First-principles data

With RPBE, we obtain for the (110) Mo$_4$AgB$_4$Sb surface in I$\bar{4}$2m (slab: large) a hydrogen adsorption energy calculated with the RPBE functional of -0.91 eV.

Calculations on KGdHfO$_4$ in Pnma with r2SCAN yield an atomic volume of 14.5 Å³ per atom.

With r2SCAN, we obtain for the (121) NaPaO$_3$ surface in Pnma a γ$_{surf}$ of 1.06 J/m2.

With the study of doping limits (r²SCAN, against HSE06's band edges), we obtain for FeGeSi$_{30}$ in P1 an n-type pinning energy below the CBM of -0.03 eV and a p-type pinning energy relative to the VBM of 0.05 eV.

Calculations on ZnSeO$_4$ in I$\bar{4}$ with HSE06 yield a theoretical VBM–CBM gap of 5.27 eV.

With r²SCAN+rVV10, we obtain for Bi2Mn(TeO6)(SeO4)2 in P-31c a theoretical VBM–CBM gap of 2.13 eV.

With r2SCAN, we obtain for CaN8 in Im-3m a formation energy from the elements of -0.19 eV per atom.

Calculations on PoO$_2$ in Fm$\bar{3}$m with r2SCAN yield a shear modulus of 83 GPa and a Young's modulus of 217 GPa.

With PBEsol, we obtain for the (0001) KTh$_2$Te$_2$Se surface in P$\bar{3}$m1 a γ$_{surf}$ of 0.40 J/m2.

With r²SCAN+U+rVV10, we obtain for CuMg$_2$O$_3$ in P4/nmm an incompressibility of 170 GPa.

With HSE06, we obtain for Ag$_2$Ge$_{13}$O$_{24}$ in P2$_1$/c a theoretical VBM–CBM gap of 0.00 eV.

Calculations on O in dilute solid solution in Sc$_{17}$Ti$_4$Ta$_4$C$_{21}$ in P$\bar{1}$ with r2SCAN yield a solution energy of O on the C site of -7.77 eV, a solution energy of O on the C site at saturation of -0.93 eV and a misfit volume of substitutional oxygen on the carbon sublattice of -6.3 Å^3.